First-principles data

crystal & space group & system & functional & remark & result \\
\hline
YAl$_3$N$_4$ & Cm & Ag at the Al position, an ordered alloy, on the 2a site with 4 N neighbours at a mean 1.96 Å & HSE06 & less sure for a partly filled d or f shell; the host's gap may be too narrow & (3+/0) charge transition level above the VBM 0.78 eV; (3+/0) charge transition level below the CBM 2.95 eV; acceptor ionization energy (0/−) 0.85 eV; (0/−) charge transition level below the CBM 2.88 eV; (−/2−) charge transition level above the VBM 1.34 eV; (−/2−) charge transition level below the CBM 2.39 eV \\
bilayer of SnSSe (S-Sn-Se from the bottom) in AbC CaB stacking & - & sites lettered from the bottom, anions in capitals & optB86b-vdW & not checked against measurements; sensitive to the choice of valence shells & bilayer energy minus that of the AbC AbC stacking sequence 92.33 meV per unit cell; spacing of the atomic planes bounding the van der Waals gap 3.709 Å \\
hydroxylated (101) face of α-cristobalite SiO$_2$ with 4.9 OH nm⁻² present as single silanols & - & band of the O-C stretch of CH3 bonded to O (the higher in wavenumber of 2 such; one mode per cell) at the reacting site after the step O-Hf(OMe)3* → O-HfH(OMe)2* + H2C=O (earlier: Hf(OMe)4 monomer binds at O-H and loses OMe as MeOH), 1.6 nm² cell & rev-vdW-DF2 & not checked against measurements; the product may have lower forms & per-cell infrared absorption intensity for light polarized normal to the surface 0.1 km/mol \\
Al(N(CH$_3$)$_2$)F$_2$ adspecies on the Al-terminated (10-11) surface of Ni$_2$Al$_3$ & - & - & rev-vdW-DF2 & this method missed its lab check & binding energy to the surface (negative if bound) -2.90 eV; E$_{form}$ (ref. Al(s), CH$_4$(g), NH$_3$(g), HF(g), H$_2$(g)) -3.89 eV \\
HfB$_2$ & P6/mmm & dissolved Ir, rich limits set by the pure elements or spontaneous vacancies, ignoring other compounds & RPBE on r²SCAN geometries & the same calculation in r2SCAN missed its lab check; may not be converged with the cell's size; this route is in doubt & equilibrium activation energy for diffusion by the Hf vacancy mechanism, relative to its most stable site (Hf-rich limit) 10.67 eV; B-rich equilibrium activation enthalpy of diffusion via V_Hf, with its most stable site as the zero of energy 5.66 eV \\
excess fluorine atom in a-Ru$_{80}$P$_{20}$ & - & mean over cells, without zero-point energy & PBEsol on rescaled r²SCAN geometries & not checked against measurements; a most stable site has a host atom moved to another place, and a lower one may have been missed; a learned potential made the glass & solution energy E$_{sol}$ at the lowest-energy site (per atom, referenced to F$_2$ gas) -0.54 eV \\
fluorinated α-Al2O3(0001), with 10.2 F per nm² & - & reaction Al(CH3)* + 2 F* → Al vacancy + AlF2(CH3)(g) at a top Al atom (originally bonded to 3 F and 3 O), in a rebuilt form of the surface, 1.37 nm² cell & HSE06-D3(BJ)//r²SCAN+rVV10 & not checked against measurements; a state may be metastable; the surface has many rebuilt forms, and lower ones may exist & desorption energy (E$_{des}$) of the etch product 4.42 eV \\
single Ag atom adsorbed on the Cu(110) surface at a biaxial tensile strain of 3% & - & - & PBEsol & not checked against measurements & E$_d$ (hopping, easiest direction) 0.271 eV; E$_d$ (hopping, second easiest direction) 1.058 eV; energy barrier for the exchange mechanism with a surface atom 0.501 eV \\
an Al dangling bond (backed by three N) with added NH2 near the interface of Si3N4 on the polar faces of Al0.25Ga0.75N & - & 0.7 Å into the Al0.25Ga0.75N from interface 1, the metal face, (0001), of Al0.25Ga0.75N against Si3N4 & HISS & one site in one model; the site was built around H, so may be tight; a lower structure may be missing; its depth differs with its charge; not checked against measurements & passivation reaction energy (negative if exothermic) exchanging atoms with N$_2$ molecules and H$_2$ molecules at a Fermi level at mid-gap of Al$_{0.25}$Ga$_{0.75}$N -0.99 eV; passivation energy E$_{pass}$ (NH$_3$ in, 1/2 H$_2$ out, negative = exothermic) at midgap Fermi level of Al$_{0.25}$Ga$_{0.75}$N 0.24 eV \\
substitutional Pt at the Ti site 0.2 Å below the Si/Ti-terminated Ti$_5$Si$_3$(0001) surface & - & - & rev-vdW-DF2 & - & height h of Pt above the top atoms of the bare surface -0.39 Å; shift of Pt from its lattice site 0.24 Å; d$_{min}$(Pt–Si) 2.49 Å; d$_{min}$(Pt–Ti) 2.87 Å; atoms-in-molecules (AIM) charge of platinum -1.41 e; greatest distance moved by a host atom 0.17 Å \\
bixbyite In$_2$O$_3$ & - & defect pair of Sn at the In position and N at the O position, charge +1, spin 1/2, on the In site with 6 O at a mean 2.18 Å, about C1 symmetry, nucleus: N with 1 Sn at 2.12 Å and 3 In at 2.17 to 2.51 Å, part of the defect and with the most spin & r²SCAN on HSE06 geometries & in a test radical the isotropic part was over 25% off the all-electron value & isotropic part of the nitrogen-14 hyperfine tensor 50.1 MHz; ¹⁴N dipolar HFCC A$_{dip}$ (A∥ = A$_{iso}$ + 2A_dip) 36.2 MHz \\
Pd$_2$Si & P-62m & Ta at the Si position, the lowest of the inequivalent sites, rich limits set by the pure elements or spontaneous vacancies, ignoring other compounds & RPBE on r²SCAN geometries & not checked against measurements & solution energy of Ta under Pd-rich conditions, relative to bulk Ta -0.32 eV; solution energy of Ta under Si-rich conditions, relative to bulk Ta 1.66 eV \\
single oxygen vacancy near the interface between (100)-oriented orthorhombic Hf$_{0.5}$Zr$_{0.5}$O$_2$ and the amorphous Al$_2$O$_3$ beneath it & - & 5.1 Å into the amorphous Al2O3 from interface 2, at a site bonded to 3 Al & HISS & one site in one model; a lower structure may be missing; the same calculation in HSE06 missed its lab check & defect charge transition energy (+2/0) above the valence band edge of orthorhombic Hf$_{0.5}$Zr$_{0.5}$O$_2$ 4.02 eV \\
GaEt3 adsorbed on bare Cu2O(111) & - & coverage 0.81 per nm², intact & r²SCAN+rVV10 & partly dissociated, with a bond stretched by over 18%; at best metastable, as a reacted form is lower in r2SCAN+rVV10 & E$_{def}$,surf 0.73 eV; E(adsorbate in adsorbed geometry) − E(relaxed free adsorbate) 1.75 eV; adsorbate-slab interaction energy, excluding deformation energies -4.52 eV; ΔE$_c$,nl on adsorption (nonlocal dispersion term) -0.69 eV \\
amorphous multicomponent oxide with In, Ga and Zn cations in a mole ratio of 1:4:1 & - & Zn atom (neighbours O at 1.90, 2.05, 2.07 and 2.39 Å; H at 1.64 Å; nearest metal Ga at 2.79 Å; 1.64 Å from the defect) at an O vacancy holding one H (charge -1; as H on metal; the missing O was bonded to 3 Ga and 1 Zn; nearest metals Ga at 1.5 Å, Ga at 1.8 Å, Zn at 2.2 Å, Ga at 2.4 Å and Zn at 3.4 Å) & r²SCAN ΔSCF & not checked against measurements; a learned potential made the glass; it may ionize in a larger cell; metals trap two of the electrons, and in HSE06 such forms are almost never as stable as charge +1; without the cell's charged background, about 0.2 eV higher per unit of positive charge & Zn 2p core-level binding energy shift relative to the Zn average in the defect-free film -0.11 eV \\
Al$_{0.25}$Ga$_{0.75}$N grown pseudomorphically on GaN(0001) & - & Ga atom (bonded to 3 N at 1.96 to 2.01 Å; 1.9 Å from the defect's centre; 1.6 Å into the Al0.25Ga0.75N from the interface at the Ga face (0001) of GaN) at an N vacancy (charge 0; spin moment 1 μB; 1.0 Å into the Al0.25Ga0.75N from the interface at the Ga face (0001) of GaN) in a stack & PBEsol ΔSCF on HSE06 geometries & atoms' shifts narrowly missed their lab check; one small model of the interface; the alloy is an ordered stand-in; includes this model's interface dipole & ΔE$_{init}$(Ga 2p) relative to the mean binding energy inside defect-free GaN 0.44 eV; Ga 2p core-level shift due to final-state screening, measured from the interior average of the GaN with the defect absent -0.55 eV \\
interstitial H in a non-crystalline In-W-Zn mixed oxide (In:W:Zn = 3:1:2 by moles of metal) & - & 155-atom sample no. 4 & r²SCAN & a learned potential made the glass; not checked against measurements; the RPA puts such levels lower in energy & (+1/-1) CTL below the CBM (minimum-energy site for each charge, hydridic H only at -1) -0.71 eV; thermodynamic (+1/-1) level measured downwards from the conduction band minimum, with the site optimized separately for each charge state -0.49 eV \\
cyclo[C(CH$_3$)(SiCl$_3$)CHCHCHCH] adsorbate on the Sc/Si-terminated (010) surface of ScSi (axis setting c < a < b) & - & - & detailed balance with unit sticking on r²SCAN+rVV10//rev-vdW-DF2 & the same calculation in rev-vdW-DF2 missed its lab check on binding energies; some starts fell apart, so it may be short-lived & desorption rate constant at 200 °C, log10(k/s⁻¹) 2.4; desorption rate constant at 300 °C, log10(k/s⁻¹) 5.2; desorption rate constant at 400 °C, log10(k/s⁻¹) 7.1 \\
zinc-blende GaAs & F-43m & Cl at an interstitial site, charge +1, no free-carrier scattering & PBEsol (partly with r²SCAN force constants) + T-matrix and Boltzmann transport & the same calculation in r2SCAN missed its lab check on dopants that give free carriers; the defect's scattering is probably a little low; from a small supercell, whose images affect the defect strongly; rough, as an atom is too loosely held to be harmonic & defect concentration for a 10% reduction in lattice thermal conductivity at room temperature 7e+18 per cm³; defect concentration for a 50% reduction in lattice thermal conductivity at room temperature 1.3e+20 per cm³ \\
w-AlN & - & Ru at the Al position, charge 0, spin 1/2, about C1 symmetry, nucleus: Al with 4 N at 1.88 to 1.91 Å, 3.21 Å from the atom with the most spin & DD-PBE0 on HSE06 geometries & - & ²⁷Al C$_Q$ 3.06 MHz; net unpaired spin inside the atomic Voronoi polyhedron 0.003 electrons \\
clean m-HfO$_2$(-111) & - & etch step *OH + *OH → *O + H2O(g) (H2O forming from OH and a neighbouring OH; once the site has reacted with 2 HF), 1.31 nm² cell & ωB97M-V//r²SCAN+rVV10 & not checked against measurements; the initial surface may have a lower form; the reference surface relaxed to a lower form & ΔE$_{rxn}$ before desorption of the products 1.26 eV \\
amorphous Ga-Zn oxide (Ga:Zn = 1:5) & - & Zn atom (bonded to 4 O; to 5 O without the defect; 2.70 Å from the defect) at an O vacancy holding two H (charge 0; as two H on metals; the missing O was bonded to 1 Ga and 3 Zn; nearest metals Ga at 1.8 Å, Zn at 2.0 Å, Zn at 2.7 Å, Zn at 2.8 Å and Zn at 3.1 Å) & r²SCAN & such values missed their lab check; a learned potential made the glass & C_Q(⁶⁷Zn) 28.4 MHz; EFG tensor asymmetry 0.18 \\
one N2 molecule on free-standing graphene with a divacancy & - & in its physisorption well & r²SCAN+rVV10 & the molecule can also react with the sheet & COM–sheet midplane separation 3.03 Å; lateral center-of-mass offset from the defect center 0.04 Å; acute angle between the molecule's axis and the sheet's normal 89 deg; Bader net charge Q$_{mol}$ on the molecule -0.01 e; minimum distance between N of the molecule and C of the sheet 3.29 Å; intramolecular N–N distance 1.100 Å \\
amorphous multicomponent oxide with In, Ga and Zn cations in a mole ratio of 2:1:3 & - & Zn atom (with a share of the trapped electrons; neighbours O at 1.94, 1.97 and 2.35 Å; nearest metal Ga at 2.39 Å; 3.24 Å from the defect) at an O vacancy holding one H (charge -1; as H on metal; the missing O was bonded to 1 In and 3 Zn; nearest metals Zn at 2.0 Å, Zn at 2.2 Å, In at 2.2 Å, Zn at 2.4 Å and Zn at 3.2 Å) & HSE06 ΔSCF on r²SCAN geometries & not checked against measurements; a learned potential made the glass; it may ionize in a larger cell; metals trap two of the electrons, and in HSE06 such forms are almost never as stable as charge +1; without the cell's charged background, about 0.2 eV higher per unit of positive charge & Zn 2p core-level binding energy shift relative to the Zn average in the defect-free film -0.16 eV \\
hydrolytic cleavage of the silicon–oxygen bond of the SiO$_2$ model compound Si(OSiH$_3$)$_3$-OH facilitated by aqueous NH$_3$ & - & 3 further explicit waters, etchant at 1 mol/L, associative path & ωB97M-V/C-PCM//B3LYP-D4 & this method missed its lab check & Gibbs energy change ΔG for forming the prereaction complex from the separated reactants at 25 °C 12.8 kJ/mol; Gibbs free energy change at 25 °C from the separated reactants to transition state 1 (Si-O bond-forming step) 60.8 kJ/mol; Gibbs free energy of the first intermediate (adduct) relative to the separated reactants at 25 °C 49.6 kJ/mol; ΔG(separated reactants → adduct Int2) at 25 °C 38.4 kJ/mol; ΔG‡ for H transfer via TS3 measured from the separated reactants at 25 °C 62.8 kJ/mol; fourth transition-state free energy with respect to infinitely separated reactants (silicon–oxygen bond cleavage, 25 °C) 58.4 kJ/mol \\
amorphous InGaZnO4 of low density (5.53 g/cm³) & - & O atom (bonded to 2 Ga and 1 Zn; 3.20 Å from the defect) at an O vacancy with one H 2.5 Å away (charge -1; as H on metal; the missing O was bonded to 4 In; the metals nearest to the vacant site are In at 1.9 Å, In at 2.0 Å, In at 2.5 Å, In at 2.7 Å and Ga at 3.6 Å) & LAK on r²SCAN geometries & such values missed their lab check; a learned potential made the glass; metals trap two of the electrons, and in HSE06 such forms are almost never as stable as charge +1; includes a lasting rearrangement of the glass & ¹⁷O quadrupole coupling C_Q (eQV_zz/h) 4.43 MHz \\
Ga$_2$O$_3$ in the amorphous phase & - & O atom (bonded to 3 Ga; 3.33 Å from the defect) (the higher in coupling of 2 such) at an O vacancy (charge +2; the missing O was bonded to 3 Ga; nearest metals Ga at 1.7 Å, Ga at 2.0 Å, Ga at 2.8 Å, Ga at 3.3 Å and Ga at 3.3 Å) & r²SCAN & such values missed their lab check; a learned potential made the glass; includes a lasting rearrangement of the glass & ¹⁷O quadrupole coupling C_Q (eQV_zz/h) 6.73 MHz; EFG tensor asymmetry 0.43 \\
Si$_2$H$_6$ on the clean wurtzite ZnO(10-10) surface & - & coverage 0.75 per nm², intact & r²SCAN+rVV10 & at best metastable, as a reacted form is lower in r2SCAN+rVV10 & E$_{def}$,surf 0.11 eV; E(adsorbate in adsorbed geometry) − E(relaxed free adsorbate) 0.09 eV; adsorbate-slab interaction energy, excluding deformation energies -1.04 eV; ΔE$_c$,nl on adsorption (nonlocal dispersion term) -0.31 eV \\
exchange reaction SiCl(CH$_3$)$_3$(g) + GeH$_4$(g) → SiHCl(CH$_3$)$_2$(g) + GeH$_3$CH$_3$(g) & - & - & PW6B95-D3(BJ)//ωB97X-D3(BJ) & not checked against measurements & enthalpy of reaction at 298 K 23.8 kJ/mol \\
an extra Zr atom in amorphous Ru80P20 & - & relaxed from the largest voids, mean over sites & PBEsol on r²SCAN geometries & the same calculation in r2SCAN missed its lab check; a learned potential made the glass; other atoms move most in some hops; single hops understate the barrier to diffusion & activation energy of the lowest-barrier elementary jump 2.24 eV \\
monoclinic ZrO$_2$ & - & Cl at the O position, on the O site with 3 Zr neighbours at a mean 2.09 Å, net spin 0 μB at charge +3 and 1 μB at charge +2, in a metastable form at charge +2 & HISS & it has rearranged away from the named sites; the same atoms are lower as another defect; one charge is never the lowest (negative U); such values missed their lab check & vertical optical emission energy, conduction band to defect, charge +3 before capture 1.10 eV \\
CC(O)CHC(C)O adsorbed on Al/Cu-terminated η2-CuAl(001) (axes b < c < a) & - & - & r²SCAN+rVV10//rev-vdW-DF2 & the same calculation in rev-vdW-DF2 missed its lab check & ΔE$_f$ (vs. CH$_4$(g), H$_2$O(g), H$_2$(g)) 7.75 eV \\